Simulation summary

crystal  system  theory  shortest interfacial N–Ir bond, adsorbate N to surface Ir [Å]  d_N–H of the adsorbed species [Å]  nitrogen–nitrogen bond length in the adsorbate [Å]
NH$_2$NH(ads) on F-precovered Ir(111) with an F areal density of 11.6 × 10^14 cm⁻²  supercell area of 1.03 nm²  rev-vdW-DF2  2.10  1.04  1.44